DFT results

1. YPS4 (space group P-1), at 600 K: r2SCAN+rVV10 median speed (heat carriers along the worst direction) 1.3 km/s, median lifetime (heat carriers along the worst direction) 11 ps
2. CsV(SO4)2 (space group P-3): r2SCAN+U and HSE06 highest polar longitudinal frequency 1273 cm-1
3. Ca₂Ta₂O₇ (calcium pyrotantalate) (space group Cmc2₁, No. 36): r2SCAN meta-GGA (remark: signs depend on the cell's orientation) second-harmonic coefficient (d33) 1.56 pm/V, second-harmonic coefficient (d32) 1.08 pm/V, second-harmonic coefficient (d31) 0.34 pm/V
4. Sr₂FeH₆ (space group Fm-3m, No. 225): r2SCAN meta-GGA (remark: without LO-TO splitting) highest zone-center phonon frequency 1649 cm-1
5. ordered Sr₀.₅Ca₁.₅Ge (space group Pmc2₁, No. 26): r2SCAN meta-GGA largest shear thickness coupling k2 1.5 %, largest clamped film e31f 0.35 C/m², largest harvesting figure 0.52 GPa
6. RuAsTe (space group P2₁/c, No. 14): r2SCAN + spin-orbit coupling (remark: The undoped crystal's own electrons and holes change the coefficient by 10 μV/K or more up to 10¹⁹ per cm³ at 900 K, and the second set's often at heavier doping and lower temperature too. Those values hang on the gap, and on giving electrons and holes the same relaxation time. r2SCAN usually makes a gap too narrow. HSE06 gives these bands a gap of 1.60 eV) undoped conductivity over relaxation time (600 K) 0.00034 ×10¹⁸ per Ω m s, undoped conductivity over relaxation time (900 K) 0.022 ×10¹⁸ per Ω m s
7. HfCu₂P₂ (space group P-3m1, No. 164): r2SCAN meta-GGA calculated band gap with spin-orbit coupling 0.00 eV
8. Li₃GaSiO₅ (space group Pna2₁, No. 33): r2SCAN meta-GGA largest Pockels coefficient 1.64 pm/V, largest n3r 7.75 pm/V, largest n3r over the permittivity along the field 1.11 pm/V
9. CaMnSbO6 (space group P-31c): r2SCAN+U mean phonon frequency (Ca) 187 cm-1, mean phonon frequency (Mn) 290 cm-1, mean phonon frequency (Sb) 182 cm-1, mean phonon frequency (O) 429 cm-1
10. Na₆O(SO₄)₂ (space group Fm-3m, No. 225): r2SCAN meta-GGA (remark: without LO-TO splitting) highest zone-center phonon frequency 1132 cm-1
11. Mg3Al14O24 (space group Cm): r2SCAN meta-GGA (remark: signs depend on the cell's orientation) piezoelectric strain coefficient (d31) 0.2 pC/N, piezoelectric strain coefficient (d32) -0.6 pC/N, piezoelectric strain coefficient (d33) 0.7 pC/N, piezoelectric strain coefficient (d35) 0.0 pC/N
12. ScV(PO₄)₂ (space group C2/m, No. 12): r2SCAN+U rms displacement along one axis at 0 K (Sc) 0.043 Å, rms displacement along one axis at 0 K (V) 0.038 Å, rms displacement along one axis at 0 K (P) 0.039 Å, rms displacement along one axis at 0 K (O) 0.055 Å